First-principles data

CdInAlO4 (space group R3m), biaxial ε_∥ = -0.75%, (0001) plane; LAK; directionally averaged hole effective mass (harmonic mean) 2.915 m₀; energy relative to the unstrained structure 1.243 meV per atom; direction-averaged in-plane stress σ_ip (positive for tension) -1.854 GPa